DFT results

With PBEsol with a finer k-mesh on r2SCAN+rVV10 geometries, we obtain for a shorted parallel-plate capacitor made of (0001)-oriented WZ Al0.67Sc0.33N and (111)-oriented, titanium-terminated TiN electrodes (8 cation planes thick, ordered alloy with zigzag chains of the rarer cation, rock-salt TiN strained to fit the film, abrupt single-domain model, with 1 N removed and 1 O added for each outermost cation at its top interface, polarized away from the top interface) (remark: not checked against measurements; the electrode is strained by up to 5.6%; includes any change in the interface's reconstruction) a change in total energy upon N replacement at the stoichiometric interface, relative to N2 and O2 at 0 K, uncorrected of -1.80 eV per N replaced.